Simulation summary

## orthorhombic VMnB4 (vanadium manganese boride) in Pmmm
r2SCAN results
average DOS within approximately ±0.4 eV of the Fermi level: 0.357 states/eV per atom
largest local spin magnetic moment μ_spin: 2.165 Bohr magnetons

## HgBa2Ca2Cu3O8 in P4/mmm, +0.75% biaxial strain in the (100) plane
PBEsol results
average DOS within approximately ±0.4 eV of the Fermi level: 0.149 states/eV per atom
strain-induced change in total energy: 0.700 meV per atom
mean in-plane stress σ∥ (positive = tensile): 1.214 GPa